r²SCAN gives Y₂B₃C₂ (Cmmm, #65) a highest mode slope of 7.5 cm-1/GPa, a highest mode Gruneisen parameter of 0.72, a least Gruneisen parameter of modes from 50 cm-1 of 0.3 and a bulk modulus of 152 GPa.

r²SCAN gives AgPS (Pnma, #62) a highest mode slope of 5.9 cm-1/GPa, a highest mode Gruneisen parameter of 0.67, a least Gruneisen parameter of modes from 50 cm-1 of -3.7 and a bulk modulus of 59 GPa.

r²SCAN gives B3AsO6 (C2) a highest mode slope of 4.5 cm-1/GPa, a highest mode Gruneisen parameter of 0.12, a least Gruneisen parameter of modes from 50 cm-1 of -0.61 and a bulk modulus of 41 GPa.

r²SCAN gives skutterudite Ru₄LaAs₁₂ a highest mode slope of 4.3 cm-1/GPa, a highest mode Gruneisen parameter of 2.25, a least Gruneisen parameter of modes from 50 cm-1 of 0.4 and a bulk modulus of 136 GPa.

r²SCAN+rVV10 gives HgCd4S5 (R3m) a highest mode slope of 6.4 cm-1/GPa, a highest mode Gruneisen parameter of 1.35, a least Gruneisen parameter of modes from 50 cm-1 of 0.8 and a bulk modulus of 63 GPa.

r²SCAN predicts that Ta₆S (P1̄, #2) has a highest mode slope of 3.5 cm-1/GPa, a highest mode Gruneisen parameter of 1.81, a least Gruneisen parameter of modes from 50 cm-1 of -1.7 and a bulk modulus of 204 GPa.

r²SCAN predicts that GaZnRh₄Sc₂ (P4/mmm, #123) has a highest mode slope of 2.6 cm-1/GPa, a highest mode Gruneisen parameter of 1.52, a least Gruneisen parameter of modes from 50 cm-1 of 1.2 and a bulk modulus of 174 GPa.

r²SCAN predicts that cubic CdS (F4̄3m, #216) has a highest mode slope of 6.9 cm-1/GPa, a highest mode Gruneisen parameter of 1.84, a least Gruneisen parameter of modes from 50 cm-1 of 1.84 and a bulk modulus of 61 GPa. Experimentally, CdS (wurtzite, P63mc) has a bulk modulus of 62.6 GPa.

r²SCAN+U predicts that K3V3O8 (P-3m1) has a highest mode slope of 5.3 cm-1/GPa, a highest mode Gruneisen parameter of 0.32, a least Gruneisen parameter of modes from 50 cm-1 of 0.06 and a bulk modulus of 58 GPa.

r²SCAN predicts that Rh₃Cr (Pm3̄m, #221) has a highest mode slope of 2.4 cm-1/GPa, a highest mode Gruneisen parameter of 2.44, a least Gruneisen parameter of modes from 50 cm-1 of 1.8 and a bulk modulus of 241 GPa.

r²SCAN predicts that Ti3Co20B6 (Fm-3m) has a highest mode slope of 4.1 cm-1/GPa, a highest mode Gruneisen parameter of 1.66, a least Gruneisen parameter of modes from 50 cm-1 of 1.21 and a bulk modulus of 235 GPa.

r²SCAN+U gives VMnMg₁₄O₁₆ (P4/mmm, #123) a highest mode slope of 3.5 cm-1/GPa, a highest mode Gruneisen parameter of 0.92, a least Gruneisen parameter of modes from 50 cm-1 of 0.35 and a bulk modulus of 167 GPa.

r²SCAN+U predicts that double perovskite MoMnBa₂O₆ (Fm3̄m, #225) has a highest mode slope of 5.2 cm-1/GPa, a highest mode Gruneisen parameter of 0.90, a least Gruneisen parameter of modes from 50 cm-1 of -0.23 and a bulk modulus of 134 GPa.

r²SCAN predicts that Tc5Si3 (I4/mcm) has a highest mode slope of 3.6 cm-1/GPa, a highest mode Gruneisen parameter of 1.87, a least Gruneisen parameter of modes from 50 cm-1 of 1.4 and a bulk modulus of 280 GPa.

r²SCAN predicts that half-Heusler FeTiSb has a highest mode slope of 4.2 cm-1/GPa, a highest mode Gruneisen parameter of 1.61, a least Gruneisen parameter of modes from 50 cm-1 of 1.61 and a bulk modulus of 101 GPa.

r²SCAN predicts that RuTmSi (Pnma, #62) has a highest mode slope of 3.7 cm-1/GPa, a highest mode Gruneisen parameter of 1.52, a least Gruneisen parameter of modes from 50 cm-1 of 1.2 and a bulk modulus of 148 GPa.